Calculated properties

r2SCAN+rVV10 gives La3Ni2Ge2 in Immm a ΔHf of -0.69 eV per atom. optPBE-vdW predicts that BaMg2Ti2O7 in Cmm2 (remark: doubtful: it includes the strain energy of another functional's geometry) has a ΔHf of -3.16 eV per atom. DFT-HSE06 gives PtPS in P213 (remark: doubtful: it includes the strain energy of another functional's geometry) a ΔHf of -0.50 eV per atom. RPA@r2SCAN gives Zr3SnO8 in I-42m a ΔHf of -3.20 eV per atom. PET-OMat-S (machine-learned potential) gives ZrTa5NiGe2 in Amm2 a ΔHf of -0.28 eV per atom. PET-OMat-S+D3(BJ) (machine-learned potential) predicts that Mg2Zn3S5 in Imm2 has a ΔHf of -1.12 eV per atom. PET-OMAD-S (machine-learned potential) gives ordered Cd0.25Hg0.75Se0.75Te0.25 in R3m a ΔHf of -0.26 eV per atom. DFT-HSE06 gives NiCu6Zn in P4/mmm (remark: doubtful: it includes the strain energy of another functional's geometry) a ΔHf of -0.01 eV per atom. DFT-HSE06 predicts that ordered ScZrFeSi0.5Ge1.5 in Cm has a ΔHf of -0.54 eV per atom. DFT-PBEsol gives indium sesquitelluride (In2Te3) in R-3c a ΔHf of -0.20 eV per atom. As measured, In2Te3 (F-43m) has a formation enthalpy of -191.6 kJ/mol (298.15 K). DFT-HSE06 gives Mo2WMn6Si3 in C2/m a ΔHf of 0.53 eV per atom. LAK predicts that ordered KRhSe0.5S1.5 in Cm (remark: doubtful: it includes the strain energy of another functional's geometry) has a ΔHf of -0.94 eV per atom. DFT-PBEsol predicts that Sr2AuCu in P21/m has a ΔHf of -0.39 eV per atom. DFT-HSE06 gives V8Au2AlSiB4 in Imm2 a ΔHf of -0.38 eV per atom. DFT (LDA) predicts that ordered Sr2Si0.5Ge0.5O4 in Cmmm (remark: doubtful: it includes the strain energy of another functional's geometry) has a ΔHf of -3.08 eV per atom. DFT-r2SCAN gives HP-LaPdSn a ΔHf of -0.99 eV per atom. DFT-HSE06 gives RbLiSnF6 in P312 a ΔHf of -2.86 eV per atom. r2SCAN+D3(BJ)-ATM predicts that La3CuGeS7 in P63 has a ΔHf of -1.89 eV per atom. PET-MAD-S 1.6 (machine-learned potential) gives Pb4MgSe3S2 in P1 a ΔHf of -0.83 eV per atom. TM gives ZrTi2V2N5 in I4/mmm (remark: doubtful: it includes the strain energy of another functional's geometry) a ΔHf of -1.48 eV per atom. DFT-PBEsol gives MoWPt2 in C2/m a ΔHf of -0.32 eV per atom. MACE-MPA-0 (machine-learned potential) gives Sr2AuAsO6 in C2/m a ΔHf of -1.83 eV per atom. mBEEF predicts that Sr2InSn in Fm-3m (remark: doubtful: it includes the strain energy of another functional's geometry) has a ΔHf of -0.55 eV per atom. DFT-PBEsol gives Li4Y3LuPt4Ge4 in P-43m a ΔHf of -0.86 eV per atom.